DFT results

crystal, symmetry, case, functional, result
monoclinic BiSbSeTe2, "C2/m, monoclinic", "atomically thin sheet, 2-layer slab", HSE06@PBE, CBM depth below vacuum 4.3 eV
orthorhombic Pd3CoSi8, "Pmmm, orthorhombic", -, DFT (r2SCAN), mean atomic volume 15 Å³/atom